Computed values

ALD surface step MoF<sub>6</sub>* + B* → MoF<sub>5</sub>* + BF* on Mo(110) with 23.2 nm⁻² of preadsorbed B, supercell area of 1.12 nm² / RPBE//rev-vdW-DF2 (remark: only an estimate, as no saddle converged; the top lies below the separated reactants or products) / E<sub>act</sub> vs. separately adsorbed reactants: -0.41 eV
*C<sub>2</sub>H<sub>4</sub> + *O → *CH<sub>2</sub>CH + *OH on Ru(10-15) / optB88-vdW//rev-vdW-DF2 (remark: the same calculation in rev-vdW-DF2 missed its lab check) / E<sub>act</sub> vs. separately adsorbed reactants: 1.72 eV